Simulation summary

According to DFT (PBEsol), NbTa5O15 (space group P1, No. 1) has an energy of mixing from Ta2O5 and Nb2O5 in the Cm structure of 1.751 meV/atom.